| Formula | Case | Theory | Average Ru–I bond length [Å] | Mean ruthenium–oxygen distance for inner-sphere water ligands [Å] | Number of H-bonds donated by the solute to the outer waters | no. of H-bonds accepted from outer H₂O |
|---|---|---|---|---|---|---|
| [RuI(H2O)5]⁺ in aqueous solution | singlet state, octahedral geometry | B3LYP-D4/C-PCM with 12 explicit outer waters | 2.783 | 2.156 | 9 | 4 |